First-principles data

r2SCAN meta-GGA gives Zn in an interstitial position (Zn(i)) in monoclinic ordered In0.125Al0.875N (space group Cm) (alloy with an ordered atomic arrangement) (remark: this charge state isn't settled) a nearest-neighbour distance dNN of Zn (neighbour: N), charge +2 of 1.91 Å, a nearest-neighbour distance dNN of Zn (neighbour: N), charge +1 of 1.91 Å and a nearest-neighbour distance dNN of Zn (neighbour: N), charge 0 of 1.87 Å. HSE06 hybrid DFT predicts that a Zn substitutional on Si (Zn(Si)) in alpha-Si3N4 (space group P31c) (6c site, 4-fold coordinated by nitrogen, average site–N distance 1.73 Å) (remark: this charge state isn't settled) has a nearest-neighbour distance dNN of Zn (neighbour: N), charge -4 of 1.91 Å and a Zn off-site displacement, q = -4 of 0.05 Å. r2SCAN meta-GGA predicts that interstitial Zn in YAl3N4 (space group Cm) (an ordered alloy) (remark: this charge state isn't settled) has a nearest-neighbour distance dNN of Zn (neighbour: N), charge +2 of 2.05 Å, a nearest-neighbour distance dNN of Zn (neighbour: N), charge +1 of 2.09 Å, a nearest-neighbour distance dNN of Zn (neighbour: N), charge 0 of 2.10 Å and a nearest-neighbour distance dNN of Zn (neighbour: N), charge -1 of 1.86 Å.